First-principles data

Sr2PbSnO6 (P21/c) by PBEsol => bulk modulus 132 GPa
LiBaInSb2 (I-4m2, no. 119) by r2SCAN => calculated smallest direct gap 0.423 eV